Computed values

Sb3As5O14 (No. 2) was studied in GW (G0W0@PBEsol), where its computed electronic band gap equals 3.67 eV.